According to DFT-PBE, CoMgO2 (No. 40) has a magnetic moment per atom of 0.75 μB per atom.
At the DFT-PBEsol level, PtCo3SnS2 (R-3m) (+0.8% uniaxial strain along [0001]) shows a magnetic moment per atom of 0.38 μB per atom.